Simulation summary

Measurements on SnWO4 (β (cubic), P213) find a band gap of 2.7 eV (direct, approximate). Within DFT-HSE06, SnWO4 (Pbcn) is found to have a theoretical band gap of 3.35 eV.

Within DFT-r2SCAN, rhombohedral Ti₂CBi₂ (#166) is found to have a bulk modulus of 49 GPa.

Within r2SCAN+rVV10, the (001) surface of orthorhombic AlHgCuTe₃ (#21) is found to have a surface energy of 0.35 J/m2.

The (001) surface of tetragonal Al₂LiSbTe₂ (#119) was studied in band alignment in G0W0 (on r2SCAN's bands), where its ionisation energy by G0W0 equals 4.85 eV and its electron affinity by G0W0 at the most stable face equals 2.36 eV.

Within r2SCAN+rVV10, triclinic Sn₂Cu₃Cs₅S₈ (#1) is found to have a bulk modulus of 14 GPa.

orthorhombic TaHfYO₆ (#33) was studied in DFT-HSE06, where its theoretical least direct gap equals 6.08 eV, its density equals 8.07 g/cm³ and its energy above competing phases equals 18 meV/atom.

The (103) surface of BeSb2O6 (P42/mnm) was studied in DFT-r2SCAN, where its ionization potential equals 8.45 eV.

Within r2SCAN+rVV10, hexagonal Al₂K₃F₉ (#176) is found to have a formation energy of -3.56 eV/atom.

triclinic ordered Mg₀.₅Hg₀.₅Ge₀.₅Si₀.₅As₀.₅P₁.₅ (#1) was studied in DFT-r2SCAN, where its volume equals 22.2 Å³/atom.

Within DFT-r2SCAN, tetragonal Sn₇Fe₅ (#107) is found to have a formation energy of 0.16 eV/atom.

Within DFT-HSE06, orthorhombic Al₂Sr₂O₅ (#46) is found to have a magnetic moment of 0.00 μB/atom.

orthorhombic Sn₉PtCs₄ (#67) was studied in r2SCAN+rVV10, where its volume equals 43.7 Å³/atom.